Simulation summary

| Crystal | Space group | Functional | Hole effective mass (harmonic mean over directions) [mₑ] | G<sub>VRH</sub> [GPa] | E<sub>VRH</sub> [GPa] | Maximum zone-centre vibrational frequency of the computational cell [1/cm] | Cs<sub>2</sub>AgAs–K<sub>2</sub>AgAs mixing energy (Cmcm endmembers as reference) [meV per atom] | Hill-averaged Poisson ratio |
|---|---|---|---|---|---|---|---|---|
| ordered Cs<sub>1.5</sub>K<sub>0.5</sub>AgAs | Pm, #6 | DFT-PBEsol | 1.660 | 7.75 | 20.45 | 222.3 | 10.76 | 0.320 |